DFT results

PBE0-D3(BJ)/SMD//B3LYP-D4 run on the aqueous cleavage of the Si-Si bond of SiF3-SiH3 (a cluster model of silicon) by NH2O⁻, 3 further explicit waters, etchant at 1 mol/L, associative path (remark: this method missed its lab check) finished: Gibbs energy of the fourth transition state relative to the separated reactants (Si-O forms, 25 °C) = -37.2 kJ/mol, Gibbs energy of the fourth intermediate relative to the separated reactants (adduct, 25 °C) = -52.2 kJ/mol, Gibbs energy of the fifth transition state relative to the separated reactants (Si-Si breaks, 25 °C) = -26.5 kJ/mol, Gibbs energy of the fifth intermediate relative to the separated reactants (with the bond broken and a new group on the center, 25 °C) = -51.5 kJ/mol, Gibbs energy of the sixth transition state relative to the separated reactants (H transfer, 25 °C) = -52.3 kJ/mol, Gibbs energy of the product complex relative to the separated reactants (25 °C) = -151.0 kJ/mol
ωB97M-V/C-PCM//B3LYP-D4 run on aqueous cleavage of the Zn-O bond of Zn(OH)(H2O)2-OZn(OH)(H2O)2 (a cluster model of an oxide of In, Ga, Zn or Sn, such as IGZO or ITO) by two HF, extra explicit H2O: 3, etchant: 1 mol/L, preassociated, pathway: metal binds incoming ligand first (remark: this method missed its lab check; in ωB97M-V/SMD it lies below a neighboring minimum, so is no barrier from that side; includes the metal's uptake of water; the metal may hold too few waters; forms with a further bridge, which can be much lower, were left out) finished: Gibbs energy of the fourth transition state relative to the separated reactants (Zn-O breaks, 25 °C) = -51.8 kJ/mol
ωB97M-V/C-PCM//B3LYP-D4 run on breaking of the Sn-O bond in a cluster model of SnO2, Sn(OH)3-OSn(OH)3, on reaction with H3PO4 in the aqueous phase, no further explicit solvent waters, etchant at 1 M, metal binds the new group first (remark: this method missed its lab check; in ωB97M-V/SMD it lies below a neighboring minimum, so is no barrier from that side; includes the metal's uptake of water; the metal may hold too few waters; forms with a further bridge, which can be much lower, were left out) finished: Gibbs energy of the fourth transition state relative to the separated reactants (Sn-O breaks, 25 °C) = -0.3 kJ/mol
ωB97M-V/C-PCM//B3LYP-D4 run on combined attack of H3PO4(aq) and H3O⁺(aq) that cleaves the Si–N bond in silicon nitride modeled as the cluster Si(NH2)2(OH)-NHSiH3, explicit solvation by 3 extra waters, 1 molar etchant in preassociated form, associative channel (remark: this method missed its lab check; no saddle was found, so a constrained structure stands in for it) finished: Gibbs energy of the fourth transition state relative to the separated reactants (Si-N breaks, 25 °C) = -37.9 kJ/mol
LC-ωPBE-D3(BJ)/SMD//B3LYP-D4 run on In-O bond scission in In(OH)2(H2O)-OSi(OH)3 (In silicate cluster model) by H2O2 in water without O-O bond cleavage, pathway with the entering group first bound to the metal, at 1 M etchant with 3 more explicit waters (remark: this method missed its lab check; a structure keeps a stray imaginary mode; includes the metal's uptake of water; the metal may hold too few waters; forms with a further bridge, which can be much lower, were left out) finished: Gibbs energy of the fourth transition state relative to the separated reactants (In-O breaks, 25 °C) = 15.1 kJ/mol
PBE0-D3(BJ)/SMD//B3LYP-D4 run on aqueous Si–N bond breaking in Si(NH2)3–N(SiH3)2 (model cluster for silicon nitride) by H2O2 without breaking H2O2's O–O bond, associative pathway, 3 additional explicit waters, etchant concentration 1 mol/L (remark: this method missed its lab check; no saddle was found, so a constrained structure stands in for it) finished: Gibbs energy of the fourth transition state relative to the separated reactants (Si-N breaks, 25 °C) = 50.6 kJ/mol
ωB97M-V/SMD//B3LYP-D4 run on aqueous cleavage of the Si-H bond of SiH(NH2)2-H (a cluster model of hydrogen-rich nitride or polysilazane) by water, model with 3 extra explicit waters, reacting associatively in pure water (remark: this method missed its lab check) finished: Gibbs energy of the fourth transition state relative to the separated reactants (Si-O forms and 2 H transfers, 25 °C) = 39.7 kJ/mol, Gibbs energy of the fourth intermediate relative to the separated reactants (adduct, 25 °C) = -30.9 kJ/mol, Gibbs energy of the fifth transition state relative to the separated reactants (Si-H breaks, 25 °C) = 33.5 kJ/mol, Gibbs energy of the fifth intermediate relative to the separated reactants (with the bond broken and a new group on the center, 25 °C) = 0.7 kJ/mol, Gibbs energy of the sixth transition state relative to the separated reactants (H transfer, 25 °C) = 4.0 kJ/mol, Gibbs energy of the product complex relative to the separated reactants (25 °C) = -99.3 kJ/mol
PBE0-D3(BJ)/SMD//B3LYP-D4 run on aqueous cleavage of the Si-O bond of SiF3-OAl(OH)3⁻ (a cluster model of a silicate of Al) by water (helped by H3PO4), associative pathway, 3 additional explicit waters, etchant concentration 1 mol/L (remark: this method missed its lab check; in ωB97M-V/SMD it lies below a neighboring minimum, so is no barrier from that side; includes the metal's uptake of water; the metal may hold too few waters; forms with a further bridge, which can be much lower, were left out) finished: Gibbs energy of the fourth transition state relative to the separated reactants (H transfer, 25 °C) = 2.5 kJ/mol
ωB97M-V/C-PCM//B3LYP-D4 run on aqueous-phase Si–N bond cleavage by H2O in the silicon nitride model cluster Si(NH2)2(OH)-NHSiH3, model with 4 extra explicit waters, reacting associatively in pure water (remark: this method missed its lab check; in ωB97M-V/SMD it lies below a neighboring minimum, so is no barrier from that side) finished: Gibbs energy of the fourth transition state relative to the separated reactants (H transfer, 25 °C) = 37.0 kJ/mol
LC-ωPBE-D3(BJ)/SMD//B3LYP-D4 run on Si–N bond-breaking reaction of Si(NH2)F2-N(SiH3)2 (a cluster representing silicon nitride) with F⁻ and NH4⁺ in water, explicit solvation by 3 extra waters, 1 molar etchant in preassociated form, associative channel (remark: this method missed its lab check) finished: Gibbs energy of the fourth transition state relative to the separated reactants (H transfer, 25 °C) = -25.1 kJ/mol, Gibbs energy of the fourth intermediate relative to the separated reactants (adduct, 25 °C) = -24.8 kJ/mol, Gibbs energy of the fifth transition state relative to the separated reactants (Si-N breaks, 25 °C) = -8.5 kJ/mol, Gibbs energy of the product complex relative to the separated reactants (25 °C) = -65.2 kJ/mol
ωB97M-V/C-PCM//B3LYP-D4 run on the aqueous cleavage of the Si-Ge bond of SiF3-Ge(SiH3)3 (a cluster model of SiGe) by OH⁻, 3 further explicit waters, etchant at 1 mol/L, associative path (remark: this method missed its lab check; in ωB97M-V/SMD it lies below a neighboring minimum, so is no barrier from that side) finished: Gibbs energy of the fourth transition state relative to the separated reactants (H transfer, 25 °C) = -66.6 kJ/mol, Gibbs energy of the fifth transition state relative to the separated reactants (H transfer, 25 °C) = -65.4 kJ/mol
r2SCAN-D4/SMD//B3LYP-D4 run on breaking of the Ge-O bond in a cluster model of GeO2, Ge(OH)3-OGe(OH)3, on reaction with HF in the aqueous phase, 1 additional explicit water molecule(s), etchant 1 mol/L, associative pathway (remark: this method missed its lab check) finished: Gibbs energy of the fourth transition state relative to the separated reactants (Ge-O breaks, 25 °C) = 13.6 kJ/mol, Gibbs energy of the product complex relative to the separated reactants (25 °C) = -0.1 kJ/mol
PBE0-D3(BJ)/SMD//B3LYP-D4 run on the aqueous cleavage of the Si-Si bond of SiF3-SiH3 (a cluster model of silicon) by F⁻ with NH4⁺, 3 further explicit waters, etchant at 1 mol/L, its parts already together, associative path (remark: this method missed its lab check; in ωB97M-V/SMD it lies below a neighboring minimum, so is no barrier from that side) finished: Gibbs energy of the fourth transition state relative to the separated reactants (2 H transfers, 25 °C) = 37.3 kJ/mol
ωB97M-V/SMD//B3LYP-D4 run on the aqueous cleavage of the Si-As bond of SiH2(OH)-AsH2 (a cluster model of arsenic-doped silicon) by HF with H3O⁺, 3 further explicit waters, etchant at 1 mol/L, its parts already together, associative path (remark: this method missed its lab check) finished: Gibbs energy of the fourth transition state relative to the separated reactants (Si-As breaks, 25 °C) = 30.0 kJ/mol, Gibbs energy of the product complex relative to the separated reactants (25 °C) = -65.7 kJ/mol
ωB97M-V/SMD//B3LYP-D4 run on the aqueous cleavage of the Si-Si bond of SiF3-SiF3 (a cluster model of silicon) by HF2⁻, 3 further explicit waters, etchant at 1 mol/L, associative path (remark: this method missed its lab check; in ωB97M-V/SMD it lies below a neighboring minimum, so is no barrier from that side) finished: Gibbs energy of the fourth transition state relative to the separated reactants (2 H transfers, 25 °C) = -63.4 kJ/mol
ωB97M-V/SMD//B3LYP-D4 run on Ge–Ge bond rupture on HF2⁻ attack in aqueous medium (germanium represented by the cluster Ge(OH)F2–GeH3), associative pathway, 3 additional explicit waters, etchant concentration 1 mol/L (remark: this method missed its lab check) finished: Gibbs energy of the fourth transition state relative to the separated reactants (2 H transfers, 25 °C) = 121.6 kJ/mol, Gibbs energy of the product complex relative to the separated reactants (25 °C) = -7.2 kJ/mol